DFT results

crystal  space group  case  experiment  theory  remark  static dielectric constant
HgCdC₄N₄S₄  I-4  +3% uniaxial strain along [100]  -  GGA-PBEsol  -  5.9
Ba₂CdF₆  P-3m1  -  -  r²SCAN  -  28.3
AgAl₃As₂Se₂  P-4m2  -  -  r²SCAN  -  9.2
Sc₄S₃O₅  Cm  -  -  r²SCAN  -  11.9
SnC  P3m1  +0.8% biaxial strain in the (0001) plane  -  r²SCAN  doubtful  13.4
Ba2HfO4  I4/mmm  on the lattice of Ba2GeO4  -  GGA-PBEsol  -  22.8
Rb₃K₃Te₂F₂  Fmmm  -  -  r²SCAN  -  9.0
beta-Al₂TiO₅  Cmcm  -2.4% uniaxial strain along [010]  -  GGA-PBEsol  -  13.9
HfZr₂O₆  Cm  -  -  r²SCAN  -  21.7
Rb₂SCl₆  Fm-3m  -0.5% uniaxial strain along [111]  -  PBEsol+D3(BJ)  -  8.1
high-temperature hexagonal BaAl₂O₄  -  -  -  r²SCAN  -  12.7
Cd₂AlNO₂  Cmc2₁  -  -  GGA-PBEsol  doubtful  11.0
Ba₃TiSn₂O₉  P-3m1  -  -  GGA-PBEsol  -  31.6
ScNbO₄  C2/c  -  -  r²SCAN  -  28.5
CsKS  P4/nmm  -  -  GGA-PBEsol  -  11.0
RbLi2AsBr6  R-3  on the lattice of RbLi2SbBr6  -  GGA-PBEsol  -  12.0
CsK3Au2BiSb  Pm  -  -  r²SCAN  doubtful  12.9
Ga₄SeS₃Te₂  Cm  -  -  GGA-PBEsol  -  9.7
BaSeBr  Immm  -3% uniaxial strain along [010]  -  r²SCAN  -  7.0
CsNaMg₂AsP  Imm2  -  -  GGA-PBEsol  doubtful  13.6
α-PbO2-type SnO₂  Pbcn  -  SnO2 (cassiterite, P42/mnm): static permittivity = 14 (natural mineral grains)  GGA-PBEsol  doubtful  13.0
SrCa₂O₃  P-3m1  at 3 GPa  -  LDA  -  15.3
Mg₂Zn₃S₄Se  R3m  -  -  GGA-PBEsol  -  8.4
RbInS₂  I4/mcm  -  -  GGA-PBEsol  -  8.5
AlInO₂  I4mm  -1% uniaxial strain along [110]  -  r²SCAN  -  9.2
Cs₂K₂ZnP₂  R-3m  -  -  r²SCAN  -  8.9
MgBe₂ZnSeS₃  Cm  -  -  r²SCAN  -  7.9
LiAgGa₂Se₄  I-42m  -  -  r²SCAN  doubtful  9.3
RbLaSe₂  P-3m1  -  -  GGA-PBEsol  -  12.9
CaMg5Se6  C2/m  -0.5% biaxial strain in the (100) plane  -  r²SCAN  -  17.0
GaAlS₃  Cc  +0.5% uniaxial strain along [001]  -  r²SCAN  -  8.5
NaAg₃HfSe₄  P-43m  -  -  LDA  -  7.4